First-principles data

Task: estimate the rVV10 result for a two-dimensional crystal of ZrPt2Se4Te2 in Cm (2-layer stack).
Answer: cleavage energy 0.5 J/m²

Task: estimate the hybrid DFT (HSE06) result for In_Fe in Heusler MnFe2Si (12.5% In-doped).
Answer: density of states within about 0.4 eV of the Fermi level 0.457 states/eV per atom, spin polarisation near the Fermi level -36.44 %, net spin moment of the cell 29.67 μB and largest spin moment on one atom 3.642 μB

Q: What does hybrid DFT (HSE06) give for Sb substituting for Cd in rock-salt CdS in Fm-3m (25% Sb) (remark: doubtful)?
A: The net spin moment of the cell is 0.000 μB and the largest spin moment on one atom is 0.000 μB.

Q: What does DFT (r2SCAN) give for FePt4Pd(110) surface in P4/mmm (3.9 Å thick layer)?
A: The density of states within about 0.2 eV of the Fermi level is 1.005 states/eV per atom, the spin polarisation near the Fermi level is -37.33 % and the largest spin moment on one atom is 3.610 μB.

Q: What does PBEsol+SOC give for Pd substituting for Cu in TiCu2 in Fd-3m (1 in 16)?
A: The density of states within about 0.4 eV of the Fermi level is 1.115 states/eV per atom, the net spin moment of the cell is 13.21 μB, the largest spin moment on one atom is 1.065 μB and the largest orbital moment on one atom, in size is 0.014 μB.

Q: What does DFT (r2SCAN) give for AgOF(010) surface in C2/m (9.6 Å thick layer)?
A: The electron affinity is 5.4 eV.

Q: What does DFT (PBEsol) give for MgCd3STe3 in P3m1?
A: The formation energy is -0.6 eV per atom.

Q: What does MS0 give for Li2RaGeSe4(100) surface in I-42m (7.0 Å thick layer)?
A: The electron affinity is 3.4 eV.

Task: estimate the r2SCAN+SOC result for Zn_Ga in Ru2GaB in P21/m (1-in-8 replacement) (remark: doubtful: it includes the strain energy of another functional's geometry).
Answer: substitution energy 0.4 eV

Task: estimate the DFT (r2SCAN) result for Ni3InAl2(101) surface in P4/mmm (11.1 Å thick layer).
Answer: mean distance to the nearest neighbour 2.446 Å, distance between the film's outermost nuclei 10.02 Å and shortest distance between two atoms 2.346 Å

Task: estimate the hybrid DFT (HSE06) result for Sn_Y in thortveitite-type Y2Si2O7 (1-in-6 replacement).
Answer: calculated widest gap near the Fermi level 2.958 eV, calculated gap between filled and empty levels 1.333 eV, net spin moment of the cell 1 μB and largest spin moment on one atom 0.259 μB

Task: estimate the PBEsol+DMFT result for Au_Co in TaCo2Al in Fm-3m (1-in-16 replacement).
Answer: largest lasting moment of a d shell in the paramagnet 0.559 μB and largest instantaneous moment of a d shell 1.476 μB